With DFT-PBEsol, we obtain for Sr2YRh4Sb3 (No. 115) an electronic density of states near the Fermi level (within about 0.4 eV) of 0.644 states/eV per atom.

Calculations on gallium at the aluminum position in Zr3RhCu2Al3 (No. 189) (11.1% Ga doping) with DFT-r2SCAN yield an electronic density of states near the Fermi level (within about 0.4 eV) of 0.697 states/eV per atom.

Calculations on the neutral magnesium self-interstitial in MgCr5S8 (No. 119) (28-atom supercell) with DFT-PBEsol yield an electronic density of states near the Fermi level (within about 0.4 eV) of 0.268 states/eV per atom, a spin polarization ratio near the Fermi energy of 37.27 %, a total magnetization of the cell of 33.53 Bohr magnetons and a largest on-site spin moment of 3.395 Bohr magnetons.

With DFT-r2SCAN, we obtain for zinc at the gallium position in InGeGaTe3 (No. 156) (1/4 substitution) an electronic density of states near the Fermi level (within about 0.4 eV) of 0.343 states/eV per atom.

With HSE12s, we obtain for silver at the rhodium position (next to 1 Co and 6 La) in La6Rh2CoPt (No. 146) (1/8 substitution) an electronic density of states near the Fermi level (within about 0.4 eV) of 0.648 states/eV per atom.

Calculations on neutral antisite cobalt on the germanium sublattice (9-fold site) in La2CoGe2 (No. 12) (30-atom supercell) with DFT-HSE06 yield an electronic density of states near the Fermi level (within about 0.4 eV) of 0.358 states/eV per atom, a spin polarization ratio near the Fermi energy of -22.97 %, a total magnetization of the cell of 6.544 Bohr magnetons and a largest on-site spin moment of 1.818 Bohr magnetons.

With r2SCAN+SOC, we obtain for arsenic at the silicon position (3-fold site) in Hf2Ni2Si3 (No. 11) (1/12 substitution) an electronic density of states near the Fermi level (within about 0.4 eV) of 0.398 states/eV per atom.

Calculations on neutral antisite silicon on the antimony sublattice in VSiSb (No. 129) (24-atom supercell) with DFT-r2SCAN yield an electronic density of states near the Fermi level (within about 0.4 eV) of 0.314 states/eV per atom.

Calculations on Ni substituting for Pd in YPdAs2 (C2/m) (1 in 8) with DFT-PBEsol (remark: doubtful: this method may have relaxed the cell to another structure than the given one) yield an electronic density of states near the Fermi level (within about 0.4 eV) of 0.630 states/eV per atom.

With HSE12s, we obtain for Ag5In (R3m) (remark: doubtful) an electronic density of states near the Fermi level (within about 0.4 eV) of 0.218 states/eV per atom.

Calculations on Mo12Ir2PtAl (No. 25) with DFT-PBEsol yield an electronic density of states near the Fermi level (within about 0.4 eV) of 0.879 states/eV per atom.

Calculations on molybdenum at the chromium position in CaCr2B6 (No. 71) (1/6 substitution) with WC yield an electronic density of states near the Fermi level (within about 0.4 eV) of 0.416 states/eV per atom.

Calculations on Pd substituting for Ag (site 3 of 4) in Ba3Ag8 (Immm) (12.5% Pd) with BEEF-vdW yield an electronic density of states near the Fermi level (within about 0.4 eV) of 0.377 states/eV per atom.

With MS-B86bl, we obtain for HfZrCS (No. 164) an electronic density of states near the Fermi level (within about 0.4 eV) of 0.212 states/eV per atom.

Calculations on ZrIrSb (No. 111) with DFT-HSE06 yield an electronic density of states near the Fermi level (within about 0.4 eV) of 0.122 states/eV per atom.

With DFT-HSE06, we obtain for SrMgPt2Sn (No. 119) an electronic density of states near the Fermi level (within about 0.4 eV) of 0.383 states/eV per atom.